{"formula": "La2Pt4AuSb3", "sg": "No. 115", "xc": "r2SCAN meta-GGA", "mean Bader effective charge Q_B of La [e]": 1.69, "mean Bader effective charge Q_B of Pt [e]": -1.00, "mean Bader effective charge Q_B of Au [e]": -0.40, "mean Bader effective charge Q_B of Sb [e]": 0.34}
{"formula": "KZnBe3F9", "sg": "No. 188", "xc": "r2SCAN meta-GGA", "mean Bader effective charge Q_B of K [e]": 0.93, "mean Bader effective charge Q_B of Zn [e]": 1.56, "mean Bader effective charge Q_B of Be [e]": 1.79, "mean Bader effective charge Q_B of F [e]": -0.87}
{"formula": "Cm2CCl2", "sg": "No. 164", "xc": "r2SCAN+rVV10", "calculated total gap width in the non-metallic spin channel [eV]": 1.51}
{"formula": "HfNb8B12", "sg": "No. 71", "xc": "r2SCAN meta-GGA", "V_zz at the Hf nucleus [×10²¹ V/m²]": 6.32, "hafnium electric field gradient (EFG) asymmetry parameter": 0.14, "absolute value of eQV_zz/h at the hafnium nucleus [MHz]": 515, "highest pure quadrupole resonance frequency of hafnium [MHz]": 110}